Computed values

formula & case & method & remark & E − E(monoclinic film) [meV per formula unit] \\
\hline
ZrO2:Si (Pca2₁, Si on 6.25% of cation sites) & lattice-matched to the polar phase's (001) plane under 0% biaxial strain, own minimum-energy orientation, cation disorder from a single Zr30Si2O64 SQS & HSE06 on r²SCAN+rVV10 geometries & not checked against measurements & 39.6 \\